Compound & Symmetry & Case & Theory & Remark & Result \\
\hline
chalcopyrite zinc tin arsenide & I$\bar{4}$2d & +1.5% equibiaxial strain in (001), other strain components zero & r2SCAN & - & E$_{strained}$ − E$_{unstrained}$ 4.647 meV per atom; mean in-plane stress (negative in compression) 1.968 GPa \\
trigonal Co$_{2}$NiAg$_{3}$ & P3m1 & (0001) plane strained biaxially by +2% & EAM (force field) & - & atomic volume 14.7 Å³ per atom \\
cubic FeIr$_{7}$ & Fm$\bar{3}$m & - & SevenNet-0 (machine-learned potential) & - & formation enthalpy 0.01 eV per atom \\
monoclinic Si$_{2}$HCl$_{5}$ & P2$_{1}$/c & pressurized to 1.5 GPa & r²SCAN+D3(BJ) & - & lowest zone-center optical phonon frequency (negative if imaginary) 18.40 1/cm \\
triclinic Sn$_{4}$PbAs$_{2}$ & P1 & - & PET-OMat-S (machine-learned potential) & - & bulk modulus K 23 GPa \\
triclinic C$_{4}$H$_{24}$Cl$_{2}$N$_{8}$NiO$_{8}$S$_{4}$ & P$\bar{1}$ & - & rVV10 & doubtful & electron effective mass m* 9.04 m_e \\
tetragonal Ge$_{2}$Si & I4/mcm & - & r2SCAN & - & electronic density of states near the Fermi level (within about 0.2 eV) 0.388 states/eV per atom \\
Sr3Y2Cu2O5Se2 & I4/mmm & on the lattice of Sr3Sc2Cu2O5Se2 & PBEsol & - & hole effective mass (harmonic mean over directions) 0.697 m_e \\